DFT results

compound, symmetry, functional, result
BaCaMgSb2, Cmc2_1, r2SCAN+rVV10, shear modulus 25.3 GPa; Young's modulus 62.0 GPa; Poisson ratio 0.23; density 4.47 g/cm³; hydrostatic bulk modulus 36.8 GPa; universal anisotropy index 0.44
Rb2LiCrCl6, P-3m1, r2SCAN+U+rVV10, largest spin moment within a sphere 2.73 μB
Ti8CrBi2, Immm, r2SCAN, "electrons per atom (filled shells, Bi 6p) 3.9; band centre from the Fermi level (filled shells, Bi 6p) -4.07 eV"
V2AuC, R-3m, r2SCAN, mean Bader basin volume (V) 9.1 Å³; mean Bader basin volume (Au) 20.8 Å³; mean Bader basin volume (C) 10.6 Å³